alpha-PbO (space group P4/nmm), -1.5% biaxial strain in the (001) plane, other dimensions held; LDA (remark: without LO-TO splitting); highest optical phonon frequency at Γ: 459 1/cm
PtCo7Si4 (space group Pmm2); SevenNet-0 (machine-learned potential) (remark: without LO-TO splitting); highest optical phonon frequency at Γ: 458 1/cm